zinc-blende ZnSe (F-43m), interstitial Fe, charge +1, 3 unpaired electrons, no free-carrier scattering, 1e20 defects/cm³ by r²SCAN + T-matrix and Boltzmann transport (remark: this method missed its lab check on dopants that give free carriers; the defect's scattering is probably a little low; leaves out scattering by the defect's spin or reorientation) => average inverse phonon lifetime due to defects at 0.5 THz 0.080 ns⁻¹, average inverse phonon lifetime due to defects at 1 THz 2.8 ns⁻¹, average inverse phonon lifetime due to defects at 1.5 THz 55 ns⁻¹, average inverse phonon lifetime due to defects at 2 THz 51 ns⁻¹, average inverse phonon lifetime due to defects at 3 THz 54 ns⁻¹